First-principles data

At the DFT-HSE06 level, Ta2SrPb3Se9 (No. 164) shows a ΔE_f of -0.67 eV/atom.
At the DFT (LDA) level, Rb2CuNiCl6 (P-3m1) (remark: doubtful: it includes the strain energy of another functional's geometry) shows a ΔE_f of -1.27 eV/atom.